crystal & space group & method & remark & formation energy [eV per atom] \\
\hline
C11H20N2O3 & P1 & DFT (LDA) & doubtful: it includes the strain energy of another functional's geometry & -0.42 \\
Zn3Sn3Se5Te & C2/m & DFT-r2SCAN & - & -0.35 \\
GdPtAl4Ge2 & R-3m & DFT-r2SCAN & - & -0.74 \\
CdHg4STe4 & Imm2 & DFT-PBEsol & - & -0.20 \\
Cu2Ag & P63/mmc & PET-OMAD-S (machine-learned potential) & - & 0.19 \\
Zr6Ge2N & P-31m & OFR2 & - & -0.60 \\
Cu4Ru2NiAl9 & P4mm & revTPSS & doubtful: it includes the strain energy of another functional's geometry & -0.34 \\
Zr2TiCN2 & P3m1 & PET-OMAD-S (machine-learned potential) & - & -1.63 \\
Sc4BiTe2Se & I4/mmm & MACE-MPA-0 (machine-learned potential) & - & -1.11 \\
Sr2MgSe3 & Immm & WC & doubtful: it includes the strain energy of another functional's geometry & -1.90 \\
BaOsF6 & R-3m & DFT-HSE06 & - & -2.72 \\
C8H4Cr2O8P2 & Cmce & DFT-HSE06 & doubtful: it includes the strain energy of another functional's geometry & -0.55 \\
V2FeCu5 & P-4m2 & MACE-MPA-0 (machine-learned potential) & - & 0.12 \\
Ti2SiMoC4 & P3m1 & DFT-r2SCAN & - & -0.09 \\
InGa5P3Sb3 & P3m1 & PET-OMat-S (machine-learned potential) & - & -0.16 \\
Ag3TaS3Te & R3m & DFT-PBEsol & - & -0.42 \\
Sc3FeSn & Pm-3m & BLYP & - & -0.21 \\
Au5Pd & P4/mmm & DFT-r2SCAN & - & -0.05 \\
Cu2Cr3SbS8 & R-3m & SevenNet-0 (machine-learned potential) & - & -0.56 \\
BaSrPt2Zn3 & Cm & DFT-r2SCAN & - & -0.64 \\
Rh6AgAuZn4 & I4/mmm & PET-OMat-S (machine-learned potential) & - & -0.14 \\
Pb3RuFe2O9 & P4/mmm & DFT-r2SCAN & doubtful & -1.31 \\
Ti6CoAg & I4/mmm & AM05 & doubtful: it includes the strain energy of another functional's geometry & -0.04 \\
Ag2In2Te3Se & Pc & DFT-PBEsol & - & -0.25 \\